Computed values

[r²SCAN] InGaZnO4 (amorphous, low density, 5.24 g/cm³), O atom (bonded to 1 Ga and 2 Zn; 2.98 Å from the defect) at an O vacancy holding one H (charge -1; as H on metal; the missing O was bonded to 2 Ga and 1 Zn; nearest metals Ga at 1.7 Å, Ga at 1.8 Å, Zn at 3.1 Å, Zn at 3.3 Å and In at 3.4 Å) (remark: not checked against measurements; a learned potential made the glass; metals trap two of the electrons, and in HSE06 such forms are almost never as stable as charge +1; without the cell's charged background, about 0.2 eV higher per unit of positive charge; with the core hole its sign may differ): ΔEB(O 1s, initial state) with respect to the pristine-film O average = -0.17 eV, ΔEB(O 1s, initial state) with respect to the same site in the defect-free cell = -0.03 eV